First-principles data

Task: estimate the PBEsol result for orthorhombic Sn4CuMnSc2 (space group Amm2).
Answer: calculated band gap E_g 0.00 eV

Q: What does BEEF-vdW give for monoclinic Pt6Rh2CoSc3 (space group C2/m) ((001) in-plane biaxial strain of -3.6%, no out-of-plane cell relaxation)?
A: The calculated band gap E_g is 0.00 eV.

Q: What does PBEsol give for orthorhombic Pt2CrW (space group Cmmm) (remark: not the ground state)?
A: The calculated band gap E_g is 0.00 eV.

Task: estimate the GAM result for rhombohedral Zn2Be2MgS5 (space group R3m) ((10-10) biaxial strain, ε = -3%).
Answer: calculated band gap E_g 3.37 eV

Q: What does MS2 give for monoclinic AuAgK2Rb2P2 (space group Pm)?
A: The calculated band gap E_g is 1.22 eV.

Q: What does RS-DDH give for KBrF2 (space group R-3m)?
A: The calculated band gap E_g is 6.89 eV.

Task: estimate the HSE06 result for tetragonal Cu2AgI4 (space group P-42m) ((110) biaxial strain, ε = +2%).
Answer: calculated band gap E_g 0.00 eV

Task: estimate the r2SCAN result for hexagonal Pd2Pt7 (space group P-62m).
Answer: calculated band gap E_g 0.00 eV

Q: What does GW (G₀W₀@r2SCAN) give for orthorhombic Cd2PbSTe2 (space group Imm2)?
A: The calculated band gap E_g is 1.76 eV.

Task: estimate the LDA result for MoNb2C (space group Cmcm).
Answer: calculated band gap E_g 0.00 eV

Task: estimate the TM result for Y4CoCuS2 (space group Amm2) (+3% biaxial strain in the (001) plane, other dimensions held).
Answer: calculated band gap E_g 0.00 eV

Task: estimate the HSE06 result for orthorhombic Pt4RhCuTi6 (space group Fmmm).
Answer: calculated band gap E_g 0.00 eV